r²SCAN run on Mg2Cd3Se2Te3 in I-4m2, Bi substituting for Mg, 1 in 6 finished: cell spin magnetic moment = 1 μ_B, largest atomic spin magnetic moment = 0.362 μ_B
r²SCAN+D3(BJ) run on M-yttrium niobate, Te_Nb, 1 in every 8 substituted finished: cell spin magnetic moment = 1 μ_B, largest atomic spin magnetic moment = 0.194 μ_B
GGA-PBEsol run on gahnite (zinc aluminate), Cu_Zn, 1 in every 8 substituted finished: cell spin magnetic moment = 1 μ_B, largest atomic spin magnetic moment = 0.621 μ_B
r²SCAN+rVV10 run on AgNi2AsO6 in R3, Pb_Ag, 1 in every 4 substituted finished: cell spin magnetic moment = 11 μ_B, largest atomic spin magnetic moment = 1.612 μ_B